Computed values

formula & symmetry & system & functional & remark & result & lab value \\
\hline
karrooite (magnesium dititanate) & Cmcm & - & r²SCAN+rVV10 & - & computed smallest direct gap 3.263 eV & band gap 3.6 eV (298 K) \\
NaLi3Ta2Nb2O12 & Cm & -1.5% (001) biaxial strain & PBE & - & lattice constant a 13.27 Å; lattice constant b 6.775 Å; lattice constant c 7.772 Å; density 4.395 g/cm³; mean distance to the nearest neighbour 1.908 Å; shortest distance from O to its first shell of neighbours 1.780 Å & - \\
Cu2ZnSnS3Se & P1 & P1 atomic arrangement with 42% mixed pairs & r2SCAN & - & computed band gap 0.37 eV & - \\
tetragonal hafnium oxide & - & - & LDA (VWN) & doubtful: it includes the strain energy of another functional's geometry & energy relative to the Pca21 structure 22.17 meV/atom & - \\
B3 aluminum phosphide & - & - & PBE & - & volume 20.9 Å³/atom & - \\
AlGa5N6 & P3m1 & - & PET-MAD-S 1.6 (machine-learned potential) & - & volume 11.2 Å³/atom & - \\
tantalum pentoxide & Pmmn & under uniaxial strain of -1.5% in the [010] direction & PBE & - & hole mass (harmonic mean over directions) 2.367 m_e; energy relative to the unstrained cell 2.333 meV/atom; uniaxial stress, positive in tension -3.499 GPa & - \\
Na4SnO4 & P-1 & - & PBE+D3(BJ) & - & mean electron effective mass 0.38 m_e & - \\